Simulation summary

According to r²SCAN ΔSCF, the P(C)-O(i) associate in 4H-silicon carbide (4H polytype, charge -1, on the C site with 4 Si at 1.89 Å, atom: O with 3 Si at 1.65 to 1.73 Å, part of the defect) (remark: such values missed their lab check) has an O 1s core-level shift with respect to O_C in the +2 charge state of -4.73 eV, an initial-state contribution to the O 1s core-level shift relative to substitutional O on the C site in charge state +2 of -5.72 eV and a final-state contribution to the O 1s core-level shift relative to O on the C site in charge state +2 of 0.99 eV.
At the r²SCAN+rVV10 level, (2,4-dimethylpentadienyl)(ethylcyclopentadienyl)ruthenium adsorbed on bare θ-TaN(0001), ending in Ta (coverage 1.12 per nm², reacted: split into RuC10H15 (on Ta) and C4H5 (on Ta), 4 Ru-C, 1 C-H and 1 C-C bonds opened and 1 Ru-H bond formed) (remark: this method missed its lab check; the surface is metastable, as it has a lower form; other products may be lower) shows a reactive chemisorption energy, gas-phase reference (negative = exothermic) of -7.48 eV.
At the HSE06 on r²SCAN geometries level, an O atom (bonded to 2 In and 2 Ga; 3.76 Å from the defect) at interstitial H (charge -1; as H on metal; nearest metals Ga at 1.6 Å, Ga at 2.5 Å, Ga at 2.5 Å, In at 2.9 Å and Ga at 3.2 Å) in amorphous In-Ga oxide (In:Ga = 1:1) (remark: such values missed their lab check; a learned potential made the glass; usually not the lowest form at this charge) shows a nuclear quadrupole coupling constant C_Q of ¹⁷O of -1.95 MHz.
According to r²SCAN-D4//ωB97X-D3(BJ) (ωB97X-V for some structures), the reactant complex (RC) of the oxidative addition Ni(CO)3(g) + HI(g) → NiHI(CO)3(g) (spin singlet) (remark: not checked against measurements) has an enthalpy change from the free reactants at 298 K of -38.8 kJ/mol.
According to r2SCAN, an O atom (neighbours Zn at 1.85 Å (which has 3 O), Ga at 1.91 Å (4 O), In at 2.21 Å (6 O), In at 2.41 Å (6 O); 2.69 Å from the defect) at interstitial H (charge 0; as H on metal; nearest metals Zn at 1.8 Å, Zn at 1.8 Å, Zn at 2.8 Å, Ga at 3.1 Å and Ga at 3.1 Å) in low-density non-crystalline InGaZnO4 (mass density 5.53 g/cm³) (remark: a learned potential made the glass; the structure isn't a minimum in HSE06; this form is never the stable one in HSE06) has a s-like net spin within the atom's PAW radius of 0.002 electrons and a p-electron spin moment of the atom within its PAW sphere of 0.055 electrons.
At the B3LYP-D4/C-PCM level, the intermediate in the aqueous oxidation of the Si-Ge bond of SiH2(GeH3)-GeH3 (a cluster model of SiGe) by H2O2 with F⁻ (3 further explicit waters, etchant at 1 mol/L, its parts already together, multistep oxidation; at this point: adduct) shows a distance between the central Si and the leaving Ge of 2.507 Å, a new Si–O bond length of 1.995 Å and an entering group–reaction centre–leaving group bond angle of 172 degrees.
At the r²SCAN+rVV10 level, a loss peak (mostly the bend of OH bonded to two Hf) in the infrared difference spectrum (after less before, reacting groups only, field normal to the surface, 20 cm-1 line width) of the step O-H* + HfCl4 → O-HfCl3* + HCl on OH-terminated monoclinic HfO2(001) (7.6 bridging OH nm⁻²) (simulation cell of 1.1 nm²) (remark: such values missed their lab check in r2SCAN+rVV10; the product may have lower forms) shows a harmonic normal-mode frequency of 1107 cm⁻¹.
At the HSE06 on r²SCAN geometries level, an O atom (bonded to 1 In and 3 Zn; 3.40 Å from the defect) at an O vacancy (charge +2; the missing O was bonded to 2 In, 1 Ga and 1 Zn; nearest metals In at 2.0 Å, Zn at 2.2 Å, Ga at 2.3 Å, In at 2.7 Å and Zn at 3.3 Å) in amorphous phase of In-Ga-Zn-O with 1:3:6 cation stoichiometry (remark: such values missed their lab check; a learned potential made the glass; includes a lasting rearrangement of the glass) shows a nuclear quadrupole coupling constant C_Q of ¹⁷O of -2.12 MHz.
At the scalar-relativistic CCSD(T) level, an isolated pair of neutral Na and K atoms (lowest electronic state found, relative to the separate atoms) (remark: not checked against measurements) shows a V(r = 0.125 Å) of 10552.2 eV, a V(r = 0.15 Å) of 7733.5 eV, a V(r = 0.2 Å) of 4492.1 eV, a V(r = 0.25 Å) of 2819.7 eV, a V(r = 0.3 Å) of 1895.0 eV and a V(r = 0.35 Å) of 1351.6 eV.
According to r²SCAN+rVV10+SOC, substitutional molybdenum on the sulfur sublattice of an unsupported 2H-MoS2 monolayer at 2% tensile biaxial strain (remark: such values missed their lab check) has a trap level Et − Ev (+1/0) of 0.12 eV, a donor ionization energy (+1/0) of 1.17 eV, an ε(+1/0) − E_vac of -5.89 eV, an acceptor ionization energy (0/−1) of 1.11 eV, a trap depth Ec − Et (0/−1) of 0.18 eV and an ε(0/-1) − E_vac of -4.90 eV.
At the PBEsol level, the (11-24)[1-100] symmetric tilt grain boundary in hcp Zr (remark: not checked against measurements; a lower structure may exist; the work of separation may be too high; may not be converged; may depend on the cell's size; the boundary is a wide layer) shows a work of separation, W_sep of 3.46 J/m^2.
According to r²SCAN+rVV10, an inhibitor layer of aniline (bound by aniline → C6H6N* + H*) on pristine RuO2(110) (supercell area 1.18 nm², surface density 0.9 molecules per nm²) (remark: another form of the layer is likelier) has a vacuum level relative to the Fermi level, E_vac − EF of 4.92 eV.
According to HSE06 on r²SCAN geometries, an O atom (of a hydroxyl; neighbours Ga at 1.85 Å (which has 4 O), Zn at 2.12 Å (5 O); H at 0.968 Å; 0.97 Å from the defect) at interstitial H (charge +1; as a hydroxyl; nearest metals Ga at 2.4 Å, Zn at 2.5 Å, Zn at 2.8 Å, Zn at 2.9 Å and Zn at 2.9 Å) in amorphous In-Ga-Zn oxide (In:Ga:Zn = 1:3:2) (remark: such values missed their lab check; a learned potential made the glass) has a nuclear quadrupole coupling constant C_Q of ¹⁷O of 7.33 MHz and an EFG asymmetry parameter η of 0.73.
At the HSE06 on r²SCAN+rVV10 geometries level, O-deficient orthorhombic Pca2_1 HfO2 with uncompensated vacancies on 1.56% of the O sites ((001) film under 0% biaxial epitaxial strain, Hf32O63 cell) (remark: not checked against measurements) shows a calculated energy gap (counting any defect levels) of 2.8 eV.
According to r²SCAN+rVV10, one Ar atom in BPSG with an atomic ratio B:P:Si = 3:2:14 (modeled as Si28B6P4O75) (at the minimum-energy site of one simulation cell, centre 3.01 Å from the closest atom of the guest-free glass, closest contact Ar···O = 3.09 Å) (remark: not checked against measurements; the glass is a bond-switching model) has a ΔE_sol (free gas → dissolved state, negative if exothermic) of -0.23 eV and a change in zero-point energy on dissolution of 0.01 eV.
According to B3LYP-D4/C-PCM with no outer waters, [Fe(C5H9NO2)(OH)(H2O)4]²⁺ in aqueous solution (octahedral, sextet, ligand bound by 1 carboxyl O, protonated at amine N; ligand, in any protonation state: L-prolinate) has a max. harmonic vib. freq. of 3819 cm⁻¹.